Simulation summary

When the reaction SiH4(g) → SiH3* + H* (dissociative adsorption) at the two atoms of one dimer (bare Si and bare Si) on otherwise H-terminated Si(001)-(2×1) (slab model with a 2.36 nm² lateral cell) is calculated with transition-state theory on rev-vdW-DF2//r2SCAN+rVV10 (remark: r2SCAN+rVV10 missed its lab check on barriers), the log₁₀ of the rate of crossing the barrier from the gas, per free site, in s⁻¹, at p = 1 Torr and T = 400 °C is 2.3, the log₁₀ of the rate of crossing the barrier from the gas, per free site, in s⁻¹, at p = 1 Torr and T = 600 °C is 2.5, the log₁₀ of the rate of crossing the barrier from the gas, per free site, in s⁻¹, at p = 1 Torr and T = 800 °C is 2.6, the log₁₀ of the rate of crossing the barrier from the gas, per free site, in s⁻¹, at p = 1 Torr and T = 1000 °C is 2.8, the log10 k_ads→TS (k in s⁻¹) at 400 °C is 9.9 and the log10 k_ads→TS (k in s⁻¹) at 600 °C is 10.3.
We ran transition-state theory on rev-vdW-DF2//r2SCAN+rVV10 on the reaction O-SiH2I* + H2O → O-SiH2(OH)* + HI (co-reactant's ligand exchange; following O-H* + SiH2I2 → O-SiH2I* + HI; the grafted Si is bonded to one O of the surface) on amorphous SiO2 with 4.1 OH per nm² (1.45 nm² cell) (remark: r2SCAN+rVV10 missed its lab check on barriers; one patch of a glass that a learned potential made) and found that its log₁₀ of the rate of crossing the barrier from the gas, per free site, in s⁻¹, at p = 1 Torr and T = 100 °C is -2.2, its log₁₀ of the rate of crossing the barrier from the gas, per free site, in s⁻¹, at p = 1 Torr and T = 200 °C is -1.6, its log₁₀ of the rate of crossing the barrier from the gas, per free site, in s⁻¹, at p = 1 Torr and T = 300 °C is -1.2, its log₁₀ of the rate of crossing the barrier from the gas, per free site, in s⁻¹, at p = 1 Torr and T = 400 °C is -0.9, its log10 k_ads→TS (k in s⁻¹) at 100 °C is 2.3 and its log10 k_ads→TS (k in s⁻¹) at 200 °C is 4.2.